First-principles data

* Mo at the (20-21)[1-210] symmetric tilt grain boundary in hcp Ru, one solute atom per 0.72 nm²: PBEsol (remark: only its sign in r2SCAN was checked against measurements) change in Griffith work of interfacial separation per solute atom (Rice-Wang, negative if embrittling), solute at the energetically preferred site on either fracture surface -0.15 eV
* zinc-blende ZnS(110), with one H2S for each top Zn, a third of them split into SH and H, Mo atom (in ClMoO2; bonded to 2 O and Cl, and to S of the surface) of the adsorbed product of the step S-H* + MoO2Cl2 → S-MoO2Cl* + HCl, coverage = 0.82/nm2: r2SCAN on r2SCAN+rVV10 geometries (remark: the surface is metastable, as it has a lower form; the product may have lower forms) ground-state q_Bader(Mo) 2.29 e